r²SCAN gives a defect pair of O-site C and Zr-site Mg in monoclinic ZrO2 (P2_1/c, no. 14) (charge +2, on the O site with 3 Zr at 2.05 to 2.16 Å) (remark: such values missed their lab check, which had only other elements) an initial-state Zr 3d core-level binding-energy shift relative to the perfect crystal (single atom 3.0 Å from the defect center, lower value of the 2 inequivalent sites at that distance) of 0.24 eV, a Zr 3d BE shift vs. defect-free bulk in the initial-state approximation (single atom 3.0 Å from the defect centre, higher-valued of 2 environments at this distance) of 0.36 eV, an initial-state Zr 3d core-level shift ΔE_B with respect to the perfect crystal for the atom at 3.3 Å from the defect centre of 0.74 eV, an initial-state Zr 3d core-level shift ΔE_B with respect to the perfect crystal for the atom at 3.4 Å from the defect centre of 0.56 eV and an initial-state Zr 3d core-level shift ΔE_B with respect to the perfect crystal for the atom at 4.1 Å from the defect centre of 0.65 eV. r²SCAN predicts that the H interstitial in zircon-type ZrSiO4 (charge -1) (remark: such values missed their lab check, which had only other elements) has an initial-state Zr 3d BE shift vs. the perfect crystal (avg. of 2 atoms, 2.8 Å from defect center) of -0.29 eV and an initial-state Zr 3d BE shift vs. the perfect crystal (avg. of 2 atoms, 4.1 Å from defect center) of -0.52 eV. r²SCAN gives the H interstitial in ordered Hf0.5Zr0.5O2 (Pc, no. 7) (polar orthorhombic phase, Hf and Zr in alternate (001) planes, charge +1) (remark: such values missed their lab check, which had only other elements) an initial-state Zr 3d core-level shift ΔE_B with respect to the perfect crystal for the atom at 2.4 Å from the defect centre of 0.18 eV, an initial-state Zr 3d core-level shift ΔE_B with respect to the perfect crystal for the atom at 2.9 Å from the defect centre of 0.14 eV and an initial-state Zr 3d core-level shift ΔE_B with respect to the perfect crystal for the atom at 4.3 Å from the defect centre of 0.18 eV.